SevenNet-l3i5 (machine-learned potential) run on C4Nb2SiTa [P3m1], neutral vacant Ta site, 32-atom cell, from the pure elements finished: formation energy = 4.12 eV
PBEsol run on SiTaTi [P31m], neutral Ti-on-Ta antisite defect, 27-atom cell, from the pure elements finished: formation energy = -0.38 eV
HSE06 run on Al4Ge2Mg2Rh [C2/m], neutral vacant Al site, 36-atom cell, from the pure elements (remark: doubtful: it includes the strain energy of another functional's geometry) finished: formation energy = 1.35 eV
PBEsol run on Ge5Se2Sn3Te6 [Cm], neutral vacant Se site (next to 3 Ge and 3 Sn), 48-atom cell, from the pure elements finished: formation energy = 2.13 eV
PBEsol run on Ca2AgGa6Sn [P-4m2], neutral Ga interstitial, 30-atom cell, from the pure elements finished: formation energy = 1.96 eV
r2SCAN run on LiNb2O4 [Pnnm], neutral vacant Nb site, 28-atom cell, from the pure elements (remark: doubtful: it includes the strain energy of another functional's geometry) finished: formation energy = 3.78 eV
SevenNet-0 (machine-learned potential) run on La6O12Sn [R-3], neutral native O interstitial, 38-atom cell, from the pure elements finished: formation energy = 0.49 eV
r2SCAN+SOC run on PdPt2Zn3Zr3 [P31m], neutral interstitial B atom, 27-atom cell, from the pure elements (remark: doubtful: it includes the strain energy of another functional's geometry) finished: formation energy = 1.24 eV
optB88-vdW run on AuCu4Sn [F-43m], neutral vacant Au site, 24-atom cell, from the pure elements (remark: doubtful: it includes the strain energy of another functional's geometry) finished: formation energy = 0.45 eV
PBEsol run on MgPt2Y [Fm-3m], neutral Y-on-Pt antisite defect, 32-atom cell, from the pure elements (remark: doubtful) finished: formation energy = 2.10 eV
MACE-MPA-0+D3(BJ) (machine-learned potential) run on Ga5In3Se7Te [P3m1], neutral vacant In site (site 2 of 3), 48-atom cell, from the pure elements finished: formation energy = 1.86 eV
r2SCAN+D3(BJ) run on Pt2GeSi2 [P-1], neutral Pt vacancy (9-fold site), 30-atom cell, from the pure elements (remark: doubtful: it includes the strain energy of another functional's geometry) finished: formation energy = 2.88 eV
LDA run on Hg2S5SeZn4 [P3m1], neutral S-on-Hg antisite defect (site 1 of 2), 36-atom cell, from the pure elements (remark: doubtful: it includes the strain energy of another functional's geometry) finished: formation energy = 1.74 eV
PBEsol run on CdO7Zn6 [C2], neutral vacant O site (site 2 of 4), 28-atom cell, from the pure elements finished: formation energy = 3.84 eV
PET-OMat-S+D3(BJ) (machine-learned potential) run on AlAs6In5 [C2], neutral vacant In site (site 1 of 5), 36-atom cell, from the pure elements finished: formation energy = 3.07 eV
r2SCAN run on Mg2Te7Zn5 [Imm2], neutral vacant Te site (site 4 of 4), 28-atom cell, from the pure elements finished: formation energy = 3.50 eV
r2SCAN run on InNi2Sn [Pmm2], neutral vacant Sn site (site 3 of 3), 24-atom cell, from the pure elements finished: formation energy = 1.70 eV
HSE06 run on GaNb2Zn3 [R-3m], neutral Ga-on-Nb antisite defect, 24-atom cell, from the pure elements (remark: doubtful: it includes the strain energy of another functional's geometry) finished: formation energy = 2.00 eV
r2SCAN+SOC run on In2Pt9Zn [P4/mmm], neutral vacant Pt site (site 1 of 4), 24-atom cell, from the pure elements (remark: doubtful: it includes the strain energy of another functional's geometry) finished: formation energy = 1.69 eV
PET-OMat-S (machine-learned potential) run on Na2H4AlO4Cl [P4/nmm], neutral Al vacancy, 48-atom cell, from the pure elements finished: formation energy = 8.62 eV
PBEsol run on Ca2CuNi3Si2 [P3m1], neutral vacant Si site (next to 3 Cu and 3 Ni), 32-atom cell, from the pure elements finished: formation energy = 3.17 eV
SCAN+rVV10 run on Nb4Se10W [Cm], neutral vacant Nb site (site 4 of 4), 45-atom cell, from the pure elements (remark: doubtful: it includes the strain energy of another functional's geometry) finished: formation energy = 4.86 eV
PBEsol run on AgGeRhS4 [Imma], neutral vacant Rh site, 28-atom cell, from the pure elements (remark: doubtful) finished: formation energy = 4.44 eV
LDA run on Mg2S4SeZn3 [Cm], neutral vacant S site (site 2 of 4), 30-atom cell, from the pure elements (remark: doubtful: it includes the strain energy of another functional's geometry) finished: formation energy = 4.33 eV
BLYP run on LiRh4GaO8 [F-43m], neutral Ga-on-Li antisite, 56-atom cell, from the pure elements (remark: doubtful: it includes the strain energy of another functional's geometry) finished: formation energy = 3.29 eV
PBEsol run on S2Te3Y6Zn [C2/m], neutral native Te interstitial, 36-atom cell, from the pure elements (remark: doubtful: a label or description may not fit the structure that was computed) finished: formation energy = 0.78 eV
PET-OMat-S (machine-learned potential) run on Fe12Sc [Immm], neutral vacant Fe site (site 1 of 3), 26-atom cell, Fe-rich finished: formation energy = 1.62 eV
LDA run on Bi2Cs5K [P-6m2], neutral vacant Cs site (next to 4 Bi and 7 Cs), 32-atom cell, from the pure elements (remark: doubtful: it includes the strain energy of another functional's geometry) finished: formation energy = 1.39 eV
r2SCAN run on Ca5Mg4Al [P4/mmm], neutral Al vacancy, 40-atom cell, from the pure elements finished: formation energy = 0.72 eV
vdW-DF2 run on MgS3Sr2 [P-3m1], neutral vacant Mg site, 24-atom cell, from the pure elements (remark: doubtful: it includes the strain energy of another functional's geometry) finished: formation energy = 5.50 eV
r2SCAN run on Ga6N5Sb [Pm], neutral vacant Ga site (site 3 of 6), 24-atom cell, from the pure elements finished: formation energy = -0.40 eV
optB86b-vdW run on GaIn3S2Se2 [Cm], neutral vacant In site (next to 1 In, 2 S and 1 Se), 24-atom cell, from the pure elements (remark: doubtful: it includes the strain energy of another functional's geometry) finished: formation energy = 3.21 eV